bare Co(0001), ordered monolayer of the sulfonic acid C4H10O3S (R-SO3H → RSO3* + ½ H2, R = butyl), 3.81 molecules per nm², 1 per cell | BEEF-vdW on rev-vdW-DF2 geometries (remark: not checked against measurements; uncertain by about 0.2 μB) | change in the ferromagnetic slab's spin moment on coating 0.1 μB per molecule